Computed values

According to DFT-PBEsol, Ag4C4N4Te3S [Pm] ((001) biaxial strain, ε = +3%) has an atomic volume of 26 A^3/atom.